Simulation summary

Calculations on HfTi3O5 in P1 with r2SCAN+U yield a magnetization M of 0.00 μB per atom.

With r2SCAN+rVV10, we obtain for Bi2 Si1 Te5 in P1, triclinic a magnetization M of 0.00 μB per atom.

With r²SCAN, we obtain for Al4 Ga5 Mn4 Si2 in P-1, triclinic a magnetization M of 0.00 μB per atom.

With r²SCAN, we obtain for Au1 Nb1 Sn2 in P1, triclinic a magnetization M of 0.00 μB per atom.

Calculations on Cu8 Ga3 Ti5 in Pm-3m, cubic with r²SCAN yield a magnetization M of 0.15 μB per atom.

Calculations on Dy2 Mo3 Si4 in P21/c, monoclinic with r²SCAN (remark: 4f moments left out) yield a magnetization M of 0.00 μB per atom.

Calculations on YSc2Ge in Cmcm with r²SCAN (remark: the magnetic order is undecided) yield a magnetization M of 0.20 μB per atom.

With r2SCAN+rVV10, we obtain for ScMg3TiSb4 in P3 a magnetization M of 0.00 μB per atom.

Calculations on N6 Ti3 W1 in P63/mcm, hexagonal with r²SCAN yield a magnetization M of 0.00 μB per atom.

With r²SCAN, we obtain for Al1 B1 in P-3m1, trigonal a magnetization M of 0.00 μB per atom.

Calculations on Ge5 O16 Si3 in Cmmm, orthorhombic with HSEsol yield a magnetization M of 0.00 μB per atom.

Calculations on Co1 Ge3 Mn1 Te9 Zn4 in Cm, monoclinic with HSE yield a magnetization M of 0.00 μB per atom.

With r2SCAN+rVV10, we obtain for Nb1 Sc1 Se4 in P-3m1, trigonal a magnetization M of 0.00 μB per atom.

Calculations on Ge1 La1 P2 in P21/m, monoclinic with r2SCAN+rVV10 yield a magnetization M of 0.00 μB per atom.

Calculations on Bi4 Sc1 Si1 in P-3, trigonal with r2SCAN+rVV10 yield a magnetization M of 0.00 μB per atom.

With r²SCAN, we obtain for Ti2NbAl2 in P21/m a magnetization M of 0.00 μB per atom.

Calculations on Ge3MoN3 in P4/nmm with r²SCAN yield a magnetization M of 0.00 μB per atom.

Calculations on Ag2SeO2 in R-3m with r²SCAN yield a magnetization M of 0.00 μB per atom.

With r²SCAN, we obtain for GaTi2SiN5 in P-3m1 a magnetization M of 0.00 μB per atom.

With r2SCANh, we obtain for Lu1 Na1 O6 W1 Zn1 in P21, monoclinic a magnetization M of 0.00 μB per atom.

Calculations on SrAgBi in Pnma with r2SCAN+rVV10 yield a magnetization M of 0.00 μB per atom.

Calculations on Ba6 Si1 in Cmcm, orthorhombic with r²SCAN (remark: the magnetic order is undecided) yield a magnetization M of 0.05 μB per atom.

With r²SCAN, we obtain for Li2 O6 Ru1 Ta1 in Pc, monoclinic a magnetization M of 0.00 μB per atom.

Calculations on Ba1 Cr2 S5 Sn1 in P-1, triclinic with r²SCAN yield a magnetization M of 0.00 μB per atom.